SevenNet-0 (machine-learned potential) run on orthorhombic Ca2Nb2O7 [Cmc2_1, orthorhombic], on the lattice of Sr2Nb2O7 (remark: without LO-TO splitting) finished: ω_max(Γ) = 866 cm-1
r2SCAN run on Ag2AuSbTe4 [I-42m] (remark: without LO-TO splitting) finished: ω_max(Γ) = 165 cm-1
PBEsol run on Ag2LaCu [F-43m] (remark: without LO-TO splitting) finished: ω_max(Γ) = 145 cm-1
HISS+SOC run on chalcopyrite MgGeP2, +2% biaxial strain in the (100) plane (remark: without LO-TO splitting) finished: ω_max(Γ) = 396 cm-1
HSE06 run on Sr6Ca2N4Se [R3m], -0.8% biaxial strain in the (0001) plane (remark: without LO-TO splitting) finished: ω_max(Γ) = 455 cm-1
SOGGA11 run on tetragonal Sr3PtO4 [I4/mmm, tetragonal] (remark: without LO-TO splitting) finished: ω_max(Γ) = 646 cm-1
r2SCAN+D3(BJ) run on rhombohedral PbBrI [R-3m, rhombohedral], +1% biaxial strain in the (0001) plane (remark: without LO-TO splitting) finished: ω_max(Γ) = 131 cm-1
PBEsol run on hexagonal MnB2 [P6_3/mmc, hexagonal], on the lattice of WB2 (remark: without LO-TO splitting) finished: ω_max(Γ) = 839 cm-1